* InGaAlP3 [No. 44]: MACE-MPA-0 (machine-learned potential) formation energy per atom -0.4 eV atom⁻¹
* CuAu-I-type Ga2SbAs, +0.8% isotropic strain within the (100) plane: optB88-vdW lowest ω_opt(Γ) (< 0 if imaginary) 70.69 cm-1